DFT (r2SCAN) run on CaAu4ZnIn2 (R-3m) finished: average Bader volume per Ca atom = 14.0 Å3, average Bader volume per Au atom = 24.9 Å3, average Bader volume per Zn atom = 12.0 Å3, average Bader volume per In atom = 19.1 Å3
r²SCAN + SOC run on La3SbN2 (Pmmn) finished: valence-band spin splitting = 0.00 meV, valence-band spin-splitting constant = 0.00 eV Å, energy separation of the spin-split conduction bands = 0.00 meV, k-linear conduction-band spin-splitting coefficient = 0.00 eV Å
DFT (r2SCAN) run on Sr2Pd3ZnAs4 (P-4m2) finished: maximum ρλ over the transport axes = 58.5 ×10⁻¹⁶ Ω m²
DFT (r2SCAN) run on Fe3NiRh4 (Pmmm) finished: electronic density of states at the Fermi level N(EF) = 0.63 per eV per atom
DFT (r2SCAN) run on LaCuGa6 (P4/mmm) finished: n(La 5d) per atom summed over filled states = 2.1, band center ε_5d − EF of occupied La states = -2.90 eV, n(La 4f) per atom summed over filled states = 0.2, band center ε_4f − EF of occupied La states = -1.51 eV, n(Cu 3d) per atom summed over filled states = 9.7, band center ε_3d − EF of occupied Cu states = -3.89 eV
hybrid DFT (HSE06) run on NaW2O2Br6 (Imm2) finished: calculated VBM–CBM gap = 0.00 eV
r²SCAN+rVV10 run on Cs5H3Br2 (C2/m) finished: mean Bader effective charge QB of Cs = 0.79 e, mean Bader effective charge QB of H = -0.76 e, mean Bader effective charge QB of Br = -0.84 e
DFT (r2SCAN) run on Sc4Pd2CuIn (R-3m) finished: volume-normalized absorption cross section of a small nanosphere in water (400–700 nm) = 23 μm²/μm³, volume-normalized absorption cross section of a small nanosphere in water (700–1350 nm) = 10 μm²/μm³